We ran r²SCAN on C on Si's site with added H near the interface of SiO2 on the polar faces of 4H-SiC (1.4 Å into the 4H-SiC from interface 2, the C face, (000-1), of 4H-SiC against SiO2) (remark: one site in one model; shallow levels aren't counted) and found that its stable charge state at the VBM of 4H-SiC is 1 e and its stable charge state at the CBM of 4H-SiC is -1 e.
When Fe dopant on the Ge lattice site at the Shockley partial with 90° between its line and Burgers vector in Ge [Fd-3m, #227] (Burgers vector 1/6⟨112⟩, line along ⟨110⟩, glide plane (111), core structure: glide set, with the double-period reconstruction, one defect per 16.1 Å of line) is calculated with dielectric-dependent r2SCAN hybrid on r2SCAN geometries (remark: the same calculation in r2SCAN missed its lab check in Si; an electronic state is unsure), the defect–dislocation binding energy for q = -1, positive for attraction is 0.66 eV.
When an O atom (in a molecule with no bond to the surface; bonded to C) of intact adsorbed benzaldehyde on Ru(0001) fully covered with fcc-site H (θ = 0.99 nm⁻²) is calculated with r2SCAN on r2SCAN+rVV10 geometries (remark: a charge-transfer final state, so the main line may lie higher), the Bader charge on O in the core-hole state, including the charge of the hole is -0.72 e and the number of electrons gained by the adsorbate on core-hole formation from Bader analysis, which overestimates the charge transfer is 0.74.
When one H2O molecule in Na2Si2O5 (amorphous) (lowest-energy solute site in one amorphous cell, centred 1.42 Å from the nearest atom of the solute-free host, minimum solute–host separation r(H–O) = 1.56 Å) is calculated with r2SCAN+rVV10 (remark: not checked against measurements; a learned potential made the glass; bonds of the glass change; for the intact gas, which may also react with the glass), the energy of solution from the gas phase (negative if energetically favourable) is -1.39 eV and the zero-point energy (ZPE) contribution to the energy of solution is 0.11 eV.
When a Cl atom (in ClSn; bonded to Sn, and to Ta of the surface) of reacted SnCl4 (split into Cl2Sn (on Ta) and 2 × Cl (on Ta)) on bare, distorted (100) surface of cubic TaN (θ = 0.65 nm⁻²) is calculated with RPBE ΔSCF on r2SCAN+rVV10 geometries (remark: its lab check passed, but had no case like this; the thin slab distorts; the surface is metastable, as it has a lower form; the slab is probably too thin, so it may be 0.4 eV off; other products may be lower), the Cl 2p3/2 core-level binding energy relative to E_F (calibrated against one experimental peak) is 198.86 eV.
We ran r²SCAN on the (10-11) surface of AlN [P63mc] (wurtzite structure, 18.9 Å slab, relaxed in the 1×1 cell, cut between atomic planes 0.39 Å apart, with Al outermost on both sides, on one of the slab's two faces, for the N atom 0.68 Å below the outermost atom) (remark: may depend on the slab's thickness) and found that its z − z_bulk (z along the outward surface normal) is -0.05 Å, its in-plane displacement from the bulk position is 0.05 Å, its Bader effective charge Q is -2.08 e, its closest N-Al contact is 1.796 Å and its magnetic moment on the atom is 0.27 μ_B.
When a gold-for-gallium substitution (AuGa) in InGaZnO4 [P2/m, #10] (Ga and Zn ordered in rows, charge -1, spin 1/2, about Cs symmetry, nucleus: O with 1 Ga at 1.91 Å, 2 Zn at 2.03 Å and 1 Au at 2.14 Å, 2.14 Å from the atom with the most spin) is calculated with HSE06, the oxygen-17 hyperfine interaction tensor eigenvalue closest to zero is -32.7 MHz, the oxygen-17 hyperfine interaction tensor eigenvalue with the middle absolute value is -32.8 MHz, the principal component of A(¹⁷O) with the largest absolute value is -90.4 MHz and the core-polarisation term of the isotropic ¹⁷O HFCC is 15.8 MHz.
When adsorbed H2 on the Al/Cu-terminated (001) facet of the η2 phase of CuAl (lattice parameters a > c > b) is calculated with RPBE//rev-vdW-DF2 (remark: the same calculation in rev-vdW-DF2 missed its lab check), the E_ad (negative = bound) is 0.01 eV.
When Ge on La's site next to Ge on La's site in hexagonal La2O3 [P-3m1] (charge 0, atom: Ge with 3 O at 1.91 to 2.07 Å, part of the defect) is calculated with PBEsol ΔSCF on r2SCAN geometries (remark: such values missed their lab check), the Ge 2p core-level binding energy shift relative to substitutional Ge on the La site in charge state +1 is -1.17 eV.
We ran HSE06 on interstitial W in wurtzite GaN [P63mc] (charge +2, spin 1, about Cs symmetry, nucleus: Ga with 4 N at 1.89 to 2.05 Å and 1 Ga at 2.62 Å, 3.25 Å from the atom with the most spin, mean of 2 alike) and found that its e²qQ/h for ⁶⁹Ga is -28.8 MHz, its EFG asymmetry (V_xx − V_yy)/V_zz is 0.84, its local spin population from Voronoi analysis is 0.006 electrons, its s-projected spin magnetization within the atom's PAW sphere is 0.003 electrons, its spin-up minus spin-down p occupation in the atom's PAW sphere is 0.004 electrons and its d-orbital spin population in the atom's PAW sphere is -0.001 electrons.
We ran r2SCAN+rVV10 on a C atom (in C6H15InN; bonded to 2 H, C and In) of the adsorbed product of the step O-H* + InMe2(dmp) → O-InMe(dmp)* + CH4 (dmp = 3-dimethylaminopropyl) on hydroxylated wurtzite ZnO(0001) with a bridging OH density of 5.6 × 10¹⁴ cm⁻² (θ = 0.92 nm⁻²) (remark: the slab has an unscreened polarization field; the product may have lower forms) and found that its shortest C–H bond length is 1.09 Å, its maximum bond distance r_max(C–H) is 1.10 Å, its length of the C–C bond is 1.53 Å, its d(C–In) is 2.19 Å and its z − z(top heavy atom of the adsorbate-free surface) is 2.0 Å.
We ran HISS + transition-state theory with a kT/h prefactor on a Si dangling bond back-bonded to three O atoms near the Si(001)/SiO2 interface, model 3 (3.6 Å into the amorphous SiO2 from interface 2, total charge 0, reaction: Si• + H2S → Si-SH + H) (remark: one path at one site in one model; not checked against measurements) and found that its decadic logarithm of the ZPVE-corrected rate constant of the reverse reaction in s⁻¹ at 125 °C is 10.0 and its decadic logarithm of the ZPVE-corrected rate constant of the reverse reaction in s⁻¹ at 400 °C is 11.4.
We ran PBEsol on polar orthorhombic (Pca21) ZrO2 with La on 6.25% of the cation sites and Nb on 6.25% of the cation sites (Zr28La2Nb2O64 SQS supercell, one configuration, matched to the polar phase's (001) plane at -2% biaxial strain, own lowest-energy orientation) (remark: not checked against measurements) and found that its theoretical energy band gap (counting any defect levels) is 3.11 eV.
We ran transition-state theory with Eckart tunneling on PW6B95-D3(BJ)//ωB97X-D3(BJ) on the gas-phase reaction SiH2I2 + CH3CH(CH3)OH → SiHI2OCH(CH3)2 + H2 (remark: the same calculation in ωB97M-V missed its lab check on rates) and found that its log10 rate constant (cm3 molecule-1 s-1, 100 °C, high-P limit) is -29.7, its log10 rate constant (cm3 molecule-1 s-1, 200 °C, high-P limit) is -26.9, its log10 rate constant (cm3 molecule-1 s-1, 300 °C, high-P limit) is -25.0 and its log10 rate constant (cm3 molecule-1 s-1, 400 °C, high-P limit) is -23.6.
We ran PBEsol ΔSCF on r2SCAN+rVV10 geometries on a Cl atom (bonded to Ge) of intact adsorbed GeCl4 on adsorbate-free Ir (111) facet (θ = 0.98 nm⁻²) (remark: not checked against measurements; partly dissociated, with a bond stretched by over 18%; at best metastable, as a reacted form is lower; a charge-transfer final state, so the main line may lie higher) and found that its BE(Cl 2p3/2) + Φ(adsorbate-free surface) − BE(Cl 2p3/2, Cl bonded to Ge in GeCl4 gas) is -2.72 eV.
We ran ωB97X-D3(BJ) on the product complex of the gas-phase protolysis NiCp(NO) + HCl → NiCl(NO) + CpH (multiplicity: singlet) (remark: spin-contaminated) and found that its H-C internuclear distance for the bond formed in going from reactants to products is 1.10 Å and its Mayer bond order of the H–C bond formed in the reaction is 0.91.